Simulation summary

RPBE predicts that Co on Ni's site in Ni (space group Fm-3m) (remark: this method missed its lab check) has an isotropic elastic dipole (positive for lattice expansion) of 0.0 eV. optB88-vdW//rev-vdW-DF2 gives the reaction Co(NO)* → Co* + NO* on Si-terminated CoSi2(111) (remark: this method puts whole depositions too far uphill) a ΔE of reaction with adsorbates at infinite separation of 1.01 eV. PBE0-D3(BJ)//ωB97X-D3(BJ) predicts that the gas-phase dissociation SiH(OMe)3 → Si(OMe)3 + H (remark: not checked against measurements) has a bond dissociation energy at 0 K of 3.91 eV. r2SCAN+rVV10 predicts that Ga0.75Sc0.25N, layered hexagonal, buckling suppressed by constraint, Lu dopant on 12.5% of cation sites (stress-free, one quasi-random Ga30Sc12Lu6N48 cell) has a mean qB(Ga) of 1.66 e, a mean qB(Lu) of 1.95 e, a mean qB(Sc) of 1.90 e and a mean qB(N) of -1.75 e. r2SCAN+rVV10 predicts that the etch step *Al + *NH2 + HF(g) + HF(g) → *Al-F + HF(g) + NH3(g) (HF turning NH2 into NH3, with a second HF as the proton's relay) on AlN(10-10) passivated with a single NH2 on every outermost Al and a single H on every outermost N (0.93 nm² cell) has a zero-point energy correction to the reaction energy from separated reactants to separated products of 0.04 eV. r2SCAN+rVV10 with HSE06 band edges predicts that an interstitial Ta atom in 2H-molybdenum diselenide (space group P63/mmc, no. 194) (remark: a lower state may be missing) has a 0–0 transition energy for hole capture starting from charge state -1 of 0.78 eV. harmonic transition-state theory on r2SCAN+rVV10//rev-vdW-DF2 gives the reaction Ta(CH3CH(CH2)CH3)(CH3)3Cl* → Ta(CH3)3Cl* + CH3CH(CH2)CH3* on Al-terminated Al3Ta(110) (remark: the same calculation in rev-vdW-DF2 missed its lab check on barriers) a log10 k_fwd (s⁻¹) at 200 °C of 7.4, a log10 k_fwd (s⁻¹) at 300 °C of 8.2, a log10 k_fwd (s⁻¹) at 400 °C of 8.9 and a log10 of the reverse reaction rate per site in s⁻¹ at unit coverages and 300 °C of -3.4. LC-ωPBE-D3(BJ)/SMD//B3LYP-D4 with no outer waters gives the aqueous equilibrium [Ca(H2O)9]²⁺ + C2O4²⁻ ⇌ [Ca(C2O4)(H2O)6] + 3 H2O (ligand, in any protonation state: oxalate) (remark: the same calculation in ωB97M-V/SMD missed its lab check; the method's mean absolute error on like measurements is 8.8 log units) a log stability constant (log₁₀ K) at 25 °C of 13.3. r2SCAN+rVV10 gives an N atom (bonded to 2 H, and to 2 Rh of the surface) of intact adsorbed NH2 on adsorbate-free Rh (111) facet (coverage 1.01 per nm²) a bond length d(N-H) of 1.02 Å, an adsorbate–surface N–Rh bond length of 2.05 Å and a vertical distance above the highest heavy atom of the adsorbate-free surface of 1.7 Å. ωB97M-V//r2SCAN+rVV10 predicts that the etch step (*O)2SiF2 + HF(g) → (*O)SiF3 + *OH (HF breaking the Si-O back bond, with a neighbouring group of the surface as the proton's relay; once the site has reacted with 1 HF) on amorphous SiO2 with an OH coverage of 4.1 nm⁻² (at a site where one Si atom starts bonded to F at 1.57, F at 1.58, O at 1.59, O at 1.61 Å, 1.45 nm² cell) (remark: not checked against measurements; one patch of a glass that a learned potential made; one site of one small amorphous model; the surface is metastable, as it has a lower form) has an E_ads before reaction (negative = bound) of -0.60 eV, a reaction energy referenced to the separated reactants of -0.42 eV and an energy change of reaction from isolated reactants to product, best site found of -0.62 eV. r2SCAN+rVV10 predicts that a surface Ru atom (bonded to 9 Ru, and to O and C of the adsorbate; 1.2 Å below the adsorbate-free surface's top heavy atom) beside intact adsorbed COS on Ru(0001), with a quarter layer of O in hcp hollows (2×2) (coverage 0.99 per nm²) (remark: partly dissociated, with a bond stretched by over 18%; at best metastable, as a reacted form is lower) has a shortest Ru-Ru bond distance of 2.57 Å, a max. Ru-Ru bond distance of 2.76 Å, a substrate–adsorbate bond distance d(Ru–O) of 2.26 Å and a substrate–adsorbate bond distance d(Ru–C) of 2.45 Å. PBE0-D3(BJ) predicts that gaseous TeEtCl has a coordination bond length Te-C, central atom to ligand of 2.140 Å, a coordination bond length Te-Cl, central atom to ligand of 2.340 Å, an IAO partial charge of the central Te atom of 0.43 e and a net Bader charge on the Te center of 0.63 e. rev-vdW-DF2//r2SCAN+rVV10 gives the etch step (*Ge)(*Si)SiCl2 → the surface without it + SiCl2(g) (SiCl2 leaving; once the site has reacted with 1 HCl) on Si0.5Ge0.5(100)-(2×1), with one Cl on each dimer atom (1.22 nm² cell) (remark: r2SCAN+rVV10 missed its lab check on barriers; a lower path may exist; includes the strain of a crowded layer; one random arrangement of the alloy; the saddle may be that of another motion) an activation barrier of 1.72 eV and a maximum energy climb along the path through desorption, from any state to a later one of 2.28 eV. r2SCAN+rVV10//rev-vdW-DF2 gives the elementary step CHCC* → CCC* + H* at the Ni/Si-terminated (111) surface of NiSi (remark: not checked against measurements) a ΔE of reaction with adsorbates at infinite separation of 0.62 eV. CCSD(T)//ωB97X-D3(BJ) gives gaseous TiI2 (name: titanium diiodide) an ionisation energy (vertical) of 8.07 eV. PBEsol gives Pd hopping between interstitial positions in corundum (alumina) (path: the lowest for long-range travel within one plane, charge 0) (remark: not checked against measurements) a lowest principal component of the activation elastic dipole tensor, transition state minus the orientation average of the ground state (positive if the crystal expands) of -0.4 eV, an intermediate principal value of the saddle-point elastic dipole tensor relative to the orientation-averaged ground state (positive = expansive) of 7.1 eV and a largest principal value of the saddle-point elastic dipole tensor relative to the orientationally averaged ground-state dipole tensor (positive for lattice expansion) of 13.6 eV. scalar-relativistic Hartree-Fock predicts that a single gas-phase pair of neutral Fe and Hf atoms (lowest electronic state found, relative to the separate atoms) (remark: not checked against measurements; lacks spin-orbit coupling, which matters here) has an interaction energy ΔE_int at 1.6 Å of 10.33 eV and an interaction energy ΔE_int at 1.8 Å of 5.807 eV. RPBE gives a single Co adatom on a (1×1) Co monolayer on Cu(111) (remark: not checked against measurements; the added element's arrangement is assumed) a hopping diffusion barrier E_hop along the lowest-barrier direction of 0.096 eV. RPBE//r2SCAN+rVV10 predicts that the reaction H2(g) + CH3* → H* + CH4(g) (exchange with a surface group; the molecule's H atom bonds to the surface group's C atom, and the rest of the molecule stays on the surface) at a surface Ga atom on otherwise clean GaN(10-10) (a neighbouring N bears H, 1.32 nm² cell) (remark: not checked against measurements) has an E_ads before reaction (negative = bound) of 0.06 eV, a reaction energy from separated reactants to separated products of 0.15 eV, a ΔE_rxn from the separated reactants to the adsorbed products, prior to desorption of 0.26 eV and an E_des (product) of -0.12 eV. RPBE//r2SCAN+rVV10 predicts that the reaction ZnCl* + F* → Zn vacancy + ZnFCl(g) at a top Zn atom (originally bonded to 4 F and 1 O) on fluorinated wurtzite ZnO(10-10), with 11.9 F per nm² (1.34 nm² cell) (remark: not checked against measurements; the surface is metastable, as it has a lower form) has a ΔE_des of the etch product of 1.15 eV. r2SCAN gives polar orthorhombic (Pca21) Hf0.75Zr0.25O2 with uncompensated vacancies on 1.56% of the O sites (stress-free, one quasi-random Hf24Zr8O63 cell) (remark: not checked against measurements) a mean static relative permittivity at constant strain of 22.6, an average ion-clamped dielectric constant ε∞ of 4.97, a static dielectric constant along the long a axis at fixed strain of 19.9, a constant-strain static dielectric constant, b-axis component of 24.6 and a low-frequency dielectric constant along [001], the polar axis, at constant strain of 23.4. ωB97X-D3(BJ) gives the gas-phase reaction Hf(CH3O)(MeCp)2(CH3) + Si(NH2)4 → Hf(NHSi(NH2)3)(CH3O)(MeCp)2 + CH4 (second reactant: a molecular model of an amino group; surface modeled: silicon nitride) a d(Hf-C) for the reacting bond of reactant 1 of 2.27 Å, a Hf–C Mayer bond order in the first reactant (reacting bond) of 1.07, a first reactant's Hirshfeld charge on hafnium of 0.56 e, a length of the reacting H–N bond in the second reactant of 1.01 Å and a BO_Mayer(H–N) of the reacting bond in reactant 2 of 0.95. optB88-vdW//rev-vdW-DF2 gives the MoNF5 adsorbate on the mixed molybdenum/nitrogen termination of beta-Mo2N(001) (remark: the same calculation in rev-vdW-DF2 missed its lab check) a ΔE_form (ref. Mo(s), HF(g), NH3(g), H2(g)) of -5.71 eV. r2SCAN gives an O atom (bonded to 3 In; 3.95 Å from the defect) at interstitial H (charge -1; as a hydroxyl; nearest metals Ga at 2.5 Å, Zn at 2.5 Å, Ga at 2.9 Å, Zn at 2.9 Å and Zn at 3.2 Å) in amorphous InGaZnO4 of low density (4.75 g/cm³) (remark: not checked against measurements; a learned potential made the glass; metals trap two of the electrons, and in HSE06 such forms are almost never as stable as charge +1; includes a lasting rearrangement of the glass; without the cell's charged background, about 0.2 eV higher per unit of positive charge; with the core hole its sign may differ) an O 1s XPS binding energy shift (initial-state approximation) referenced to the mean of all O sites in the defect-free film of -0.30 eV and an initial-state ΔBE(O 1s) vs. the same atom without the defect of -0.31 eV. r2SCAN gives F on O's site in amorphous In-Ga-Zn oxide (In:Ga:Zn = 1:1:4) (at an O site originally bonded to Ga at 1.85 Å, Ga at 1.85 Å, Zn at 1.92 Å, Fermi level at the conduction band minimum, against ½F2 and ½O2) (remark: a learned potential made the glass; not checked against measurements; one site in one model) an E^f (q = +1) of -0.57 eV. B3LYP-D4/C-PCM predicts that the reaction [Si(OH)3–OB(OH)3]⁻(aq) + HF2⁻(aq) (Si–O cleavage, borosilicate glass cluster model) (3 further explicit waters, etchant at 1 mol/L, associative path) (remark: this method missed its lab check; continuum solvation is poor at so high a charge) has a free-energy increase ΔG at 25 °C between the two states identified by ωB97M-V as setting the barrier of 66.3 kJ mol⁻¹. r2SCAN+rVV10 predicts that a polar Pca2_1 Hf0.5Zr0.5O2(111) slab between the (0001) faces of two ruthenium electrodes shorted together (4 cation planes thick, ordered alloy, hcp Ru strained to fit the film, abrupt single-domain model, polarization counted from cubic fluorite) (remark: not checked against measurements; rough, as the film has no bulk-like middle) has a zero-field Pz of the mid-film structure (cubic fluorite reference) of 36.4 μC/cm² and a strain normal to the interface at the film's mid-thickness, taking bulk with the same in-plane lattice as zero of 0.1 %. ωB97M-V/SMD//B3LYP-D4 predicts that the intermediate in the aqueous oxidation of the Ge-Si bond of GeH2(OH)-SiH3 (a cluster model of SiGe) by peracetic acid (3 further explicit waters, etchant at 1 mol/L, multistep oxidation; at this point: with the bond whole) has a Ge–Si(leaving group) Wiberg bond index of 0.88, an intrinsic atomic orbital (IAO) charge on the Ge center of 0.54 e and a leaving-silicon IAO charge of 0.60 e. r2SCAN-D4/SMD//B3LYP-D4 with no outer waters predicts that [Ge(OH)4](aq) + C6H6O2(aq) = [Ge(C6H4O2)(OH)2(H2O)](aq) + H2O (ligand, in any protonation state: catecholate) (remark: not checked against measurements, and ωB97M-V/SMD's mean absolute error on binding constants is 8.1 log units) has a log10(Keq) at T = 25 °C of -1.4. rev-vdW-DF2 predicts that B in place of one Ti atom 0.2 Å below the TiN(100) surface (B relaxes off the site) (remark: this method missed its lab check on pure metals; run without spin, though it may be magnetic) has a substitution energy E_sub with BH3 gas minus 3/2 H2 as the B reservoir and solid Ti as the Ti reservoir of 2.79 eV. r2SCAN-D4/SMD//B3LYP-D4 predicts that the aqueous etch step in which HF breaks the Si-O bond in borosilicate glass modeled as the cluster SiF3-OB(OH)3⁻ (3 further explicit waters, etchant at 1 mol/L, associative path) (remark: this method missed its lab check) has a ΔG(INT3, adduct) vs. separated reactants at 25 °C of -24.2 kJ mol⁻¹, a ΔG of adduct intermediate IM4 with respect to the separate reactants at 25 °C of -21.2 kJ mol⁻¹, a Gibbs free energy of the fifth transition state (Si–O bond cleavage) relative to the separated reactants at 25 °C of -3.4 kJ mol⁻¹ and a Gibbs free energy of the product complex relative to the separated reactants at 25 °C of -20.7 kJ mol⁻¹. r2SCAN gives an O vacancy (charge +1; the missing O was bonded to 1 In, 2 Ga and 1 Zn; nearest metals Ga at 1.8 Å, In at 1.9 Å, Ga at 2.1 Å, Zn at 2.5 Å and Zn at 3.5 Å) in amorphous In-Ga-Zn oxide (In:Ga:Zn = 1:2:1) (remark: not checked against measurements; a learned potential made the glass; this form is never the stable one in HSE06) a second-moment width √M2 of the full In, Ga and H ESR hyperfine envelope of 124.0 mT, a standard deviation of the complete electron paramagnetic resonance line shape from hyperfine coupling to all indium, gallium and hydrogen nuclei but the single largest contributor of 40.5 mT and a spin PR (fraction of the ~170-atom supercell) of 0.052.